Computed values

spinel Rh₂CuSe₄ was studied in DFT-r2SCAN, where its DOS near EF (about ±0.4 eV) equals 0.448 states/eV per atom. Co2AlIn (space group P-3m1) was studied in DFT-PBEsol, where its DOS near EF (about ±0.4 eV) equals 0.612 states/eV per atom, its spin polarisation near the Fermi level equals 5.96 % and its largest local spin magnetic moment μ_spin equals 0.381 μB. Within optB88-vdW, orthorhombic Si₂CP₄ (space group Aea2, #41) (applied [010]–[100] shear of +5.4%) is found to have a DOS near EF (about ±0.4 eV) of 0.134 states/eV per atom, a strain-induced change in total energy of 0.686 meV/atom and a σ_shear of 0.198 GPa. Within DFT-r2SCAN, monoclinic Sn₃TiS₄Te₄ (space group C2, #5) ((100) biaxial strain, ε = -0.75%) is found to have a DOS near EF (about ±0.4 eV) of 0.344 states/eV per atom, a strain-induced change in total energy of 0.391 meV/atom and a mean in-plane stress σ∥ (positive = tensile) of -0.278 GPa. HfMo6P4 (space group P-6m2) (at 6 GPa) was studied in HSEsol, where its DOS near EF (about ±0.4 eV) equals 0.453 states/eV per atom. rhombohedral Co₇Mo₃W₂Ti (space group R3m, #160) was studied in v2-sregTM, where its DOS near EF (about ±0.4 eV) equals 1.223 states/eV per atom, its spin polarisation near the Fermi level equals -13.39 % and its largest local spin magnetic moment μ_spin equals 1.293 μB. Within DFT-PBEsol, monoclinic Ag₃Pb₂BaO₆ (space group C2/m, #12) is found to have a DOS near EF (about ±0.4 eV) of 0.305 states/eV per atom, a VRH shear modulus G of 32.42 GPa, a Young's modulus (Voigt–Reuss–Hill average) of 85.57 GPa, a ν_VRH of 0.320, an isotropic aggregate VP of 3.785 km/s and a transverse wave speed cT in a polycrystalline solid of 1.949 km/s. Within DFT-PBEsol, trigonal Sn₃Cu₂Ag₇ (space group P3m1, #156) is found to have a DOS near EF (about ±0.4 eV) of 0.322 states/eV per atom. Within optPBE-vdW, monoclinic RuMoTa₄C₂N₄ (space group Cm, #8) is found to have a DOS near EF (about ±0.4 eV) of 0.446 states/eV per atom. tetragonal Cu₂LaSrGe₁₂ (space group I4/mmm, #139) was studied in GAM, where its DOS near EF (about ±0.4 eV) equals 0.438 states/eV per atom. orthorhombic Al₆NbZr (space group Amm2, #38) (fixed ZrNbZn₆ cell) was studied in DFT-r2SCAN, where its DOS near EF (about ±0.4 eV) equals 0.460 states/eV per atom. Within DFT-r2SCAN, monoclinic In₂Pd₃Co (space group Cm, #8) (fixed CoCu₃In₂ cell) is found to have a DOS near EF (about ±0.4 eV) of 0.455 states/eV per atom, a spin polarisation near the Fermi level of -25.81 % and a largest local spin magnetic moment μ_spin of 1.682 μB. tetragonal Pt₈Pd₂CoMn (space group I4mm, #107) was studied in DFT-PBEsol, where its DOS near EF (about ±0.4 eV) equals 1.333 states/eV per atom, its spin polarisation near the Fermi level equals 0.43 % and its largest local spin magnetic moment μ_spin equals 3.338 μB. tetragonal Al₉NiRu₂Mo₄ (space group P4mm, #99) was studied in optB86b-vdW, where its DOS near EF (about ±0.4 eV) equals 0.527 states/eV per atom. rhombohedral Mn₁₂Si₅ (space group R32, #155) was studied in DFT-r2SCAN (remark: doubtful), where its DOS near EF (about ±0.4 eV) equals 0.702 states/eV per atom, its spin polarisation near the Fermi level equals -1.82 % and its largest local spin magnetic moment μ_spin equals 2.723 μB. Within AM05, orthorhombic SnCoCuSe₄ (space group Imma, #74) ((001) biaxial strain, ε = +2%) is found to have a DOS near EF (about ±0.4 eV) of 0.427 states/eV per atom.